{"compound": "Heusler Co2FeIn(311)", "space_group": "Fm-3m", "method": "r²SCAN", "WF [eV]": 4.21}
{"compound": "SnGeC", "space_group": "P-3", "method": "r²SCAN", "atomic volume [Å³/atom]": 22.2}
{"compound": "ZrFe2Co2Al8", "space_group": "P4/nmm", "method": "r²SCAN", "shear modulus of elasticity [GPa]": 98, "elastic modulus [GPa]": 237}
{"compound": "Mn2Sc2Se5", "space_group": "C2/m", "method": "r2SCAN+rVV10", "volumetric mass density [g/cm^3]": 4.96, "energy above the convex hull of competing phases [meV/atom]": 38, "cohesive energy (E_coh) [eV atom⁻¹]": 4.68}
{"compound": "MgV2Se4", "space_group": "C2/m", "method": "r2SCAN+rVV10", "enthalpy of formation [eV atom⁻¹]": -1.13}
{"compound": "AgInSe2 (silver indium diselenide)", "space_group": "R-3m", "method": "r2SCAN+rVV10", "shear modulus of elasticity [GPa]": 21, "elastic modulus [GPa]": 57}
{"compound": "Ti3Mn3GeSi2", "space_group": "P-62m", "method": "PBEsol", "net spin moment [μ_B/atom]": 0.00}
{"compound": "Hg4SiO4", "space_group": "P-1", "method": "r2SCAN+rVV10", "atomic volume [Å³/atom]": 17.2}
{"compound": "Be2Al4GeSiN8", "space_group": "P1", "method": "r²SCAN", "atomic volume [Å³/atom]": 9.6}
{"compound": "Cu2ScAlCr8S16(001)", "space_group": "P-4m2", "method": "r²SCAN", "remark": "may be polar", "surface energy [J/m²]": 0.69}
{"compound": "LiMn2MoO4", "space_group": "I4/mmm", "method": "r2SCAN+U", "theoretical energy band gap [eV]": 2.75}
{"compound": "BaFe2GeSe6", "space_group": "C2/c", "method": "r²SCAN", "volumetric mass density [g/cm^3]": 4.48, "energy above the convex hull of competing phases [meV/atom]": 79, "cohesive energy (E_coh) [eV atom⁻¹]": 3.78}
{"compound": "LiMnCoGe", "space_group": "F-43m", "method": "r²SCAN", "net spin moment [μ_B/atom]": 0.75}
{"compound": "Mn2Co3NiSi3", "space_group": "P63/mcm", "method": "r²SCAN", "atomic volume [Å³/atom]": 11.1}
{"compound": "K2VO(SeO4)2", "space_group": "Cc", "method": "r2SCAN+U+rVV10", "remark": "the magnetic order is undecided", "largest local moment [Bohr magnetons]": 0.74, "saturation magnetization [T]": 0.06, "energetic preference for ferromagnetism over the lowest-lying alternative ordering [meV per magnetic atom]": 0.0}
{"compound": "SrBeSi", "space_group": "P63/mmc", "method": "r²SCAN", "incompressibility [GPa]": 60}
{"compound": "YGe3N3", "space_group": "C2", "method": "r²SCAN", "volumetric mass density [g/cm^3]": 5.29, "energy above the convex hull of competing phases [meV/atom]": 163, "cohesive energy (E_coh) [eV atom⁻¹]": 4.78, "density of states at the Fermi level [per eV per atom]": 0.05}
{"compound": "CoSe2 (cobalt diselenide)", "space_group": "R-3m", "method": "r2SCAN+rVV10", "net spin moment [μ_B/atom]": 0.00}
{"compound": "Ag4O(NO3)2", "space_group": "P-4n2", "method": "r²SCAN", "electronic dielectric permittivity εel (r2SCAN meta-GGA)": 3.45}
{"compound": "Ba4Mn2TaSbO11F", "space_group": "Cm", "method": "a test of r2SCAN's magnetic order (no splitting calculated)", "remark": "not an altermagnet", "average altermagnetic spin splitting (HSE06) [eV]": 0.000}
{"compound": "NaNO3 (sodium nitrate)", "space_group": "P4332", "method": "r²SCAN", "theoretical energy band gap [eV]": 4.40}
{"compound": "Co3B2", "space_group": "P4/mbm", "method": "r²SCAN", "enthalpy of formation [eV atom⁻¹]": -0.11}
{"compound": "K3MoO5", "space_group": "I4/m", "method": "HSE06", "theoretical energy band gap [eV]": 3.31}
{"compound": "Ba2Ge2Bi", "space_group": "P21/m", "method": "r²SCAN", "volumetric mass density [g/cm^3]": 5.67, "cohesive energy (E_coh) [eV atom⁻¹]": 3.61}